Calculated properties

Nb₂O₂(Se₂O₅)(SeO₃)₂ in Pc by hybrid DFT (HSE06) -> computed band gap 3.71 eV
NbCrB₄ in Immm by DFT (r2SCAN) -> plasma frequency 3.15 eV, rms Fermi velocity 3.56 ×10⁵ m/s, resistivity times mean free path 19.4 ×10⁻¹⁶ Ω m², lowest plasma frequency 2.94 eV, highest plasma frequency 3.48 eV, resistivity times mean free path along best axis 16.3 ×10⁻¹⁶ Ω m²
Y₂BiSe in R3̄m by r2SCAN+rVV10 -> unscreened plasma energy of free electrons 3.94 eV, least unscreened plasma energy over polarisations 3.67 eV, lowest plasmon 15.34 eV, sunlight absorbed by an opaque piece 60 %, daylight through a 10 nm film 49 %, width of hyperbolic range 0.00 eV
YV₂Si₂ in I4/mmm by DFT (r2SCAN) -> colour CIELAB (L*) 77, colour CIELAB (a*) 1, colour CIELAB (b*) 2, colour CIELAB (C*) 2
Na₂HgZnF₈ in P1̄ by DFT (r2SCAN) -> magnetic moment 0.00 μB per atom
FeSiF₆ in P1̄ by r2SCAN+U -> elastic constant (C24) 23.5 GPa, elastic constant (C25) -8.5 GPa, elastic constant (C26) -7.2 GPa, elastic constant (C34) -2.4 GPa, elastic constant (C35) -1.3 GPa, elastic constant (C36) 2.0 GPa
Rb₂YAcO₄ in P2/m by hybrid DFT (HSE06) -> computed least direct gap 4.25 eV, computed band gap with spin-orbit coupling 3.94 eV, computed least direct gap with spin-orbit coupling 4.04 eV
La₅Ni₂Si in I4/mcm by DFT (r2SCAN) -> absorption of a small sphere in water (400 to 700 nm) 16 μm²/μm³, absorption of a small sphere in water (700 to 1350 nm) 5.1 μm²/μm³
BiGaAl₂S₆ in C2/c by r2SCAN+rVV10 -> elastic constant (C44) 8.4 GPa, elastic constant (C55) 16.9 GPa, elastic constant (C66) 11.3 GPa, elastic constant (C15) -6.5 GPa, elastic constant (C25) -6.9 GPa, elastic constant (C35) -16.6 GPa
Na₄TlIn₃O₈ in R3̄m by DFT (r2SCAN) -> electron mass (in the ab plane) 0.28 m_e, electron mass (along c) 0.36 m_e
Ba2ScRuO6 in Fm-3m by DFT (r2SCAN) -> field gradient Vzz (O) 6.40 ×10²¹ V/m², field gradient's asymmetry (O) 0.03, quadrupole coupling size (O) 3.96 MHz, highest NQR line (O) 1.19 MHz
B2 LuMg in Pm3̄m by DFT (r2SCAN) -> colour CIELAB (L*) 79, colour CIELAB (a*) 2, colour CIELAB (b*) 3, colour CIELAB (C*) 4